the reaction CH2C(CH2)NCHC* → CH2C(CH2)N* + CHC* on Si-terminated NiSi2(111) precovered with 15.6 Si per nm² (1.15 nm² cell) was studied in rev-vdW-DF2 (remark: the barrier may be too high, as the path starts above the reactants' lowest state; the surface itself rearranges), where its C-N separation at the saddle point for the dissociating bond equals 1.87 Å, its absolute value of the transition-state imaginary frequency, frozen slab equals 385 cm-1, its net adsorbate charge at the transition state from Bader analysis equals -2.64 e and its ZPE difference between transition state and initial state equals -0.11 eV.